DFT results

electron-induced dipolar dissociation of gaseous BH(NH2)2 into BH(NH2)⁺ and NH2⁻
functional: B2GP-PLYP-D3(BJ)//ωB97X-D3(BJ)
remark: not checked against measurements
thermochemical threshold energy at 0 K: 11.69 eV